Simulation summary

We ran optB88-vdW on AgAuZnSiSe4 in I-4 and found that its theoretical band gap is 0.0 eV.

When CsAgC₂ in P4₂/mmc, No. 131 is calculated with AM05, the theoretical band gap is 2.5 eV.